First-principles data

When the Ge–F complex (Ge_Si–F_i) in low quartz (O2Si) (charge 0, spin 1/2, about C1 symmetry, nucleus: Si with 4 O at 1.60 to 1.63 Å, 2.93 Å from the atom with the most spin) is calculated with HSE06 (remark: HSE06, which gave the structure, may spread the hole too far; the isotropic part lacks core polarization), the isotropic hyperfine interaction with the ²⁹Si nucleus is 0.87 MHz and the anisotropic ²⁹Si hyperfine constant b (A∥ = a + 2b) is -0.60 MHz. We ran DD-PBE0 on HSE06 geometries on the vacancy–Li complex (Va_Si–Li_i) in Si (charge +1, spin 1, about Cs symmetry, nucleus: Si with 3 Si at 2.32 to 2.36 Å and 1 Li at 2.54 Å, 4.26 Å from the atom with the most spin) (remark: the isotropic part lacks core polarization) and found that its isotropic hyperfine interaction with the ²⁹Si nucleus is -42.7 MHz and its anisotropic ²⁹Si hyperfine constant b (A∥ = a + 2b) is -19.1 MHz. We ran PBEsol on HSE06 geometries on the N–vacancy complex (NC–VSi) in zinc-blende CSi (3C polytype, charge 0, spin 3/2, about C3v symmetry, nucleus: Si with 4 C at 1.88 to 1.89 Å, 4.6 Å from the atom with the most spin, mean of 3 alike) (remark: a state with opposed spins is lower; not HSE06's ground state; the isotropic part lacks core polarization) and found that its isotropic hyperfine interaction with the ²⁹Si nucleus is -1.98 MHz and its anisotropic ²⁹Si hyperfine constant b (A∥ = a + 2b) is -0.51 MHz. We ran r2SCAN on HSE06 geometries on a Zn substitutional on Si (ZnSi) in beta-N4Si3 (charge -1, spin 1/2, about Cs symmetry, nucleus: Si with 4 N at 1.72 to 1.74 Å, 1.74 Å from the atom with the most spin, mean of 2 alike) (remark: the isotropic part lacks core polarization) and found that its isotropic hyperfine interaction with the ²⁹Si nucleus is 27.8 MHz and its anisotropic ²⁹Si hyperfine constant b (A∥ = a + 2b) is 0.33 MHz. When a N-on-O antisite defect (NO) in sinoite (N2OSi2) (charge +1, spin 1, about Cs symmetry, nucleus: Si with 1 O at 1.62 Å and 3 N at 1.71 to 1.74 Å, 4.17 Å from the atom with the most spin, mean of 2 alike) is calculated with DD-PBE0 on HSE06 geometries (remark: HSE06, which gave the structure, may spread the hole too far; the isotropic part lacks core polarization), the isotropic hyperfine interaction with the ²⁹Si nucleus is -2.05 MHz and the anisotropic ²⁹Si hyperfine constant b (A∥ = a + 2b) is -0.36 MHz.